Computed values

- BaMn2Ge2 (space group I4/mmm), Y substituting for Ba, 1 in 5: PBEsol+DMFT largest lasting moment of a d shell in the paramagnet 2.732 μB, largest instantaneous moment of a d shell 3.106 μB